* N (nitrogen) [Immm]: MS0 mean electron effective mass 2.27 m_e
* CS₁₄ [R3̄m], at a pressure of 3 GPa: r2SCAN+D4 (remark: doubtful) mean electron effective mass 1.26 m_e
* C4H12F4O2S2Sn2 [P-1], at 4.5 GPa: r2SCAN+rVV10 mean electron effective mass 1.09 m_e
* Cd₄MgSe₅ [I4̄]: DFT (LDA) mean electron effective mass 0.08 m_e
* Cs₃H₃MoO₃ [R3]: AM05 mean electron effective mass 1.08 m_e
* Ba₂Se₃Sr₂Te [Pmmm], (001)-plane biaxial strain: +2%, cell clamped out of plane: DFT-r2SCAN (remark: doubtful) mean electron effective mass 0.41 m_e
* M-type LuTaO4 [C2/c], +1% biaxial strain in the (001) plane, other dimensions held: DFT-PBEsol mean electron effective mass 1.49 m_e
* cubic Pb2ScTaO6 [Fm-3m]: TASK mean electron effective mass 0.32 m_e
* AlGaN₄Sc₂ [P4mm]: DFT-PBEsol (remark: doubtful: the gap is so narrow that the bands may be inverted) mean electron effective mass 0.22 m_e
* C₁₁H₈BrN₃O [P1̄], at a pressure of 1 GPa: r2SCAN+D3(BJ) (remark: doubtful) mean electron effective mass 2.68 m_e
* AgGdOSe [P4/nmm]: DFT-HSE06 mean electron effective mass 0.24 m_e
* Co2BiAsS2 [P21]: mBJ mean electron effective mass 1.94 m_e
* C7H7NO2Se4 [P21/c], on the lattice of C7H7NO2S4: PBEsol+D3(BJ) mean electron effective mass 2.17 m_e
* C₅H₄N₂O₃S₂ [P1̄], (001) in-plane biaxial strain of -3.6%: DFT-r2SCAN mean electron effective mass 2.34 m_e
* Ga5AlAs2Sb4 [C2]: DFT-r2SCAN mean electron effective mass 0.04 m_e
* CS₂ (carbon disulfide) [P4₂/mnm]: LAK (remark: doubtful) mean electron effective mass 1.11 m_e